formula  space group  system  functional  result
BaAg2GeSe3S  Cm, monoclinic  +0.75% biaxial strain in the (010) plane  DFT (PBEsol)  mean atomic volume 25.3 Å³/atom
Ag2ZnSnS3Te  Cm, monoclinic  +3% shear strain between [100] and [010]  r2SCAN meta-GGA  calculated lowest direct band-gap energy E_dir 0.328 eV